Simulation summary

Task: estimate the r²SCAN + spin-orbit coupling result for free carriers (electrons) in Ca2ScGaS5 (Cmc21).
Answer: highest power factor over relaxation time (300 K) 4.8 ×10¹⁰ W/(m K² s), highest power factor over relaxation time (600 K) 12 ×10¹⁰ W/(m K² s) and highest power factor over relaxation time (900 K) 17 ×10¹⁰ W/(m K² s)

Task: estimate the r²SCAN + spin-orbit coupling result for p-type conduction in arsenopyrite-type RuAsS (remark: The undoped crystal's own electrons and holes change the coefficient by 10 μV/K or more up to 10¹⁹ per cm³ at 900 K, and the second set's often at heavier doping and lower temperature too. Those values hang on the gap, and on giving electrons and holes the same relaxation time. r2SCAN usually makes a gap too narrow. HSE06 gives these bands a gap of 1.51 eV).
Answer: highest power factor over relaxation time (300 K) 32 ×10¹⁰ W/(m K² s), highest power factor over relaxation time (600 K) 57 ×10¹⁰ W/(m K² s) and highest power factor over relaxation time (900 K) 65 ×10¹⁰ W/(m K² s)

Q: What does HSE06 + spin-orbit coupling give for holes in Ca3AsBr3 (Pm-3m)?
A: The highest power factor over relaxation time (300 K) is 5.1 ×10¹⁰ W/(m K² s), the highest power factor over relaxation time (600 K) is 17 ×10¹⁰ W/(m K² s) and the highest power factor over relaxation time (900 K) is 33 ×10¹⁰ W/(m K² s).

Q: What does r²SCAN + spin-orbit coupling give for p-type conduction in Na2ZnGe2S6 (Cc)?
A: The highest power factor over relaxation time (300 K) is 4.3 ×10¹⁰ W/(m K² s), the highest power factor over relaxation time (600 K) is 8.1 ×10¹⁰ W/(m K² s) and the highest power factor over relaxation time (900 K) is 9.3 ×10¹⁰ W/(m K² s).

Task: estimate the HSE06 + spin-orbit coupling result for p-type conduction in yttrium metaphosphate (Cc) (remark: The holes are so heavy that they may hop rather than move in bands, which the calculation assumes).
Answer: highest power factor over relaxation time (300 K) 7.4 ×10¹⁰ W/(m K² s), highest power factor over relaxation time (600 K) 7.5 ×10¹⁰ W/(m K² s) and highest power factor over relaxation time (900 K) 6.8 ×10¹⁰ W/(m K² s)

Q: What does HSE06 + spin-orbit coupling give for free carriers (electrons) in thallium gallium diselenide (I4/mcm)?
A: The highest power factor over relaxation time (300 K) is 2.8 ×10¹⁰ W/(m K² s), the highest power factor over relaxation time (600 K) is 10 ×10¹⁰ W/(m K² s) and the highest power factor over relaxation time (900 K) is 20 ×10¹⁰ W/(m K² s).

Q: What does HSE06 + spin-orbit coupling give for electrons in Cd2Zn2Te3Se (C2)?
A: The highest power factor over relaxation time (300 K) is 1.3 ×10¹⁰ W/(m K² s), the highest power factor over relaxation time (600 K) is 3.6 ×10¹⁰ W/(m K² s) and the highest power factor over relaxation time (900 K) is 6.5 ×10¹⁰ W/(m K² s).

Q: What does HSE06 + spin-orbit coupling give for free carriers (electrons) in Bi2MgTe4 (R-3m)?
A: The highest power factor over relaxation time (with a coefficient of at least 100 microvolt per K, 300 K) is 2.5 ×10¹⁰ W/(m K² s), the highest power factor over relaxation time (with a coefficient of at least 100 microvolt per K, 600 K) is 5.6 ×10¹⁰ W/(m K² s) and the highest power factor over relaxation time (with a coefficient of at least 100 microvolt per K, 900 K) is 15 ×10¹⁰ W/(m K² s).